| Crystal | Symmetry | Case | Theory | Work function [eV] |
|---|---|---|---|---|
| LiRh$_2$As (lithium rhodium arsenide) | Fm-3m, no. 225 | (110) slab, film thickness 4.1 Å | DFT-LDA | 4.45 |